Crystal	Symmetry	Case	Method	Result
Hf3PbO	Cmcm	-3% biaxial strain in the (010) plane	r²SCAN	density of states within about 0.2 eV of the Fermi energy 0.484 states/eV per atom; mean in-plane normal stress in the tension-positive convention -5.260 GPa
AuZnBi	Cmcm	-	vdW-DF2	density of states within about 0.2 eV of the Fermi energy 0.311 states/eV per atom
WNb₂Pt	Amm2	-	r²SCAN	density of states within about 0.2 eV of the Fermi energy 0.959 states/eV per atom
Co₃Cu₃Bi₂	Amm2	-	GGA-PBEsol	density of states within about 0.2 eV of the Fermi energy 1.091 states/eV per atom; spin polarisation near the Fermi level -63.08 %; maximum spin magnetic moment on a single atom 1.440 μB
Ti₄PbC₂Se	P6̄m2	on the lattice of Zr4PbC2Se	GGA-PBEsol	density of states within about 0.2 eV of the Fermi energy 0.548 states/eV per atom
Zr₂CoZn	P4/mmm	on the lattice of Ti2CoZn	r2SCAN+rVV10	density of states within about 0.2 eV of the Fermi energy 0.682 states/eV per atom; average electron speed at the Fermi level 3.565 10⁵ m/s
Ru₃Pt	Imm2	-	MS-PBEl	density of states within about 0.2 eV of the Fermi energy 1.039 states/eV per atom; average electron speed at the Fermi level 3.954 10⁵ m/s
ZrNbCN	Pmma	+0.5% biaxial strain in the (001) plane	HSE06	density of states within about 0.2 eV of the Fermi energy 0.166 states/eV per atom
ordered Fe₃Sn₀.₅Si₀.₅	P4/mmm	spins alternating (100) planes	PBEsol+SOC	density of states within about 0.2 eV of the Fermi energy 1.058 states/eV per atom; maximum spin magnetic moment on a single atom 2.664 μB; magnitude of the largest atomic orbital magnetic moment 0.065 μB; ΔE relative to the FM-initialized calculation 91.51 meV per Fe atom
TaNbCN	R3̄m	+2.4% uniaxial strain along [0001]	r²SCAN	density of states within about 0.2 eV of the Fermi energy 0.263 states/eV per atom; strain energy per atom 7.828 meV/atom; tension-positive uniaxial stress 9.681 GPa
SrCu₂O₃	Cmmm	-3% uniaxial strain along [001]	HSE06	density of states within about 0.2 eV of the Fermi energy 0.193 states/eV per atom
Ba₂TiTaO₆	Fm3̄m	at 3 GPa	HSE06	density of states within about 0.2 eV of the Fermi energy 0.164 states/eV per atom